- CoPSe(0 0 1) surface [P2_13], thickness t = 11.0 Å: PET-OMat-S (machine-learned potential) surface energy 0.96 J/m²
- Br2HK(11-20) surface [P6_3/mmc], thickness t = 12.8 Å: r2SCAN meta-GGA surface energy 0.12 J/m²